Simulation summary

crystal	space group	system	method	result
(110)-oriented ordered Cd0.5Hg0.5Te surface	I-42d, #122	11.5 Å thick	HSE06 hybrid DFT	calculated energy band gap 1.48 eV
FePt12In3	P4/mmm, #123	-	PBEsol+DMFT	long-time d-shell moment in the paramagnet (maximum over sites) 2.927 μ_B; instantaneous d-shell moment (maximum over sites) 3.058 μ_B
(010)-oriented Mg5VO6 surface	C2/m, #12	4.5 Å thick	r2SCAN meta-GGA	surface formation energy 2.31 J m-2
Hf3Ge	P1	neutral Hf interstitial, 32-atom cell	GGA-PBEsol	average DOS within approximately ±0.4 eV of the Fermi level 0.780 states/eV per atom
MgFe6P4	P-6m2, #187	-	GGA-PBEsol	average DOS within approximately ±0.4 eV of the Fermi level 1.027 states/eV per atom
NbSeI3	C2/c	As substituting for Se, 1 in 8	vdW-DF2	calculated HOMO-LUMO gap 0.201 eV
(10-10)-oriented In6N3PAs2 surface	P31m, #157	11.5 Å thick	r2SCAN meta-GGA	ionisation energy 4.84 eV
RuOs3P2O10	C2/m	-	GGA-PBEsol	average DOS within approximately ±0.4 eV of the Fermi level 0.169 states/eV per atom; E_mix (ref. Os2PO5 and Ru2PO5, both I41/amd) -4.402 meV atom⁻¹
ruthenium dinitride	Pnnm, #58	boron substituting for nitrogen (BN), 1 out of 16	MACE-MPA-0 (machine-learned potential)	ΔE_sub -0.48 eV
(100)-oriented HfNi2Si2 surface	P4/nmm, #129	3.7 Å thick	PET-OMat-S (machine-learned potential)	surface formation energy 1.81 J m-2
CoGe	R-3m	-	HSE06 hybrid DFT	average DOS within approximately ±0.4 eV of the Fermi level 0.231 states/eV per atom; spin polarization ratio near the Fermi energy 25.63 %; largest single-site spin moment (m_max) 1.121 μ_B
Ni3InSn2	P6/mmm, #191	gallium substituting for indium (GaIn), 1 out of 6	GGA-PBEsol	average DOS within approximately ±0.4 eV of the Fermi level 0.434 states/eV per atom
La2OS2	Cmc21	(010) surface, 15.3 Å film	MVS	ionisation energy 5.05 eV
strontium monofluorophosphate	P21/c, #14	-	GGA-PBEsol	CBM effective mass 0.48 m_0
(10-10)-oriented Li3LaAs2 surface	P-3m1, #164	18.7 Å thick	PET-OMat-S (machine-learned potential)	surface formation energy 1.00 J m-2
MgCrPd6	Pmmm	-	GGA-PBEsol	average DOS within approximately ±0.4 eV of the Fermi level 0.984 states/eV per atom; largest single-site spin moment (m_max) 2.807 μ_B